zincblende CdS by G0W0 from r2SCAN → calculated difference between the direct and fundamental G0W0 band gaps without excitonic effects 0.00 eV
K-Li-In compound K3Li5In4 (space group I222, no. 23) by r²SCAN → mean atomic volume 28.8 Å^3/atom
BeB2O4 (space group Pm, no. 6) by r²SCAN → mass density 3.18 g/cm^3, atomization energy per atom 6.44 eV atom⁻¹
Lu3AlO6 (space group R3) by r²SCAN → mean atomic volume 12.1 Å^3/atom
niobium vanadium carbide (NbVC2) (space group I4_1/amd, no. 141) by r²SCAN → shear modulus G 201 GPa, E 489 GPa
strontium manganese oxide (Sr4Mn3O9) (space group Cm, no. 8) by r2SCAN+U → total magnetic moment per atom 0.00 Bohr magnetons per atom
gallium chromium tungsten oxide (GaCrWO6) (space group Cmmm, no. 65) by r2SCAN+U → mass density 7.14 g/cm^3, formation energy with respect to competing phases 17 meV per atom
rubidium hafnium fluoride (Rb2HfF6) (space group Cmcm, no. 63) by r²SCAN → mass density 5.46 g/cm^3, formation energy with respect to competing phases 5 meV per atom, atomization energy per atom 5.15 eV atom⁻¹